DFT results

[PBEsol] bcc Mo Σ5 (310)[001] symmetrical tilt grain boundary with H impurity, one solute atom per 0.78 nm² (remark: the same calculation in r2SCAN missed its lab check): segregation energy from an interstitial site in bulk Mo (negative if bound) (most stable site) = -0.85 eV